DFT results

PBE run on AcSb (Fm-3m) finished: enthalpy of formation = -1.23 eV atom⁻¹
r²SCAN+rVV10 run on LaPt (Pm-3m, no. 221) finished: enthalpy of formation = -1.11 eV atom⁻¹ [experiment: LaPt (Cmcm): formation enthalpy = -199 kJ/mol (298 K, high temperature calorimetry)]
r2SCAN run on LaRh6AlGe3 (P-6m2, no. 187) finished: enthalpy of formation = -0.83 eV atom⁻¹
PBE run on CsCu2S2 (I4/mmm, no. 139) finished: enthalpy of formation = -0.57 eV atom⁻¹
r2SCAN run on PtPb3 (R-3, no. 148) finished: enthalpy of formation = -0.12 eV atom⁻¹
r2SCAN run on Na5(N3)Cl4 (C2/m, no. 12) finished: enthalpy of formation = -1.40 eV atom⁻¹
r²SCAN+rVV10 run on YZrSb (I4/mmm) finished: enthalpy of formation = -0.96 eV atom⁻¹
r2SCAN run on Hf3Mn3BAs2 (P-62m, no. 189) finished: enthalpy of formation = -0.69 eV atom⁻¹
r2SCAN run on CaRhGe (P4/nmm, no. 129) finished: enthalpy of formation = -0.82 eV atom⁻¹
r2SCAN run on NiRhBi6 (C2/m, no. 12) finished: enthalpy of formation = -0.07 eV atom⁻¹
r2SCAN run on TbW2Si2C (P4/mmm, no. 123) finished: enthalpy of formation = -0.39 eV atom⁻¹
r2SCAN run on tetragonal perovskite rubidium tantalate finished: enthalpy of formation = -2.83 eV atom⁻¹